Calculated properties

Within r2SCAN meta-GGA, a dilute Si impurity in base-centered orthorhombic (BCO) nitinol (remark: it replaces Ni) is found to have a ΔH_sol at saturation of 0.88 eV and a misfit volume ΔV of 3.0 Å³ per solute atom.

Within r2SCAN meta-GGA, a dilute Ta solute in orthorhombic MnCoSi (space group Pnma) (remark: it replaces Mn) is found to have a ΔH_sol at saturation of 0.71 eV, a misfit volume ΔV of 6.2 Å³ per solute atom and a magnetic moment m of the solute of 0.1 μB.

Within r2SCAN meta-GGA, a dilute W solute in TaAs (space group I41md) (remark: it replaces Ta) is found to have a ΔH_sol at saturation of 0.65 eV and a misfit volume ΔV of -2.5 Å³ per solute atom.

Within r2SCAN meta-GGA, a dilute Cu impurity in B82-Zr₂Al (space group P6₃/mmc, #194) (remark: it replaces Al) is found to have a ΔH_sol at saturation of 0.48 eV and a misfit volume ΔV of -3.8 Å³ per solute atom.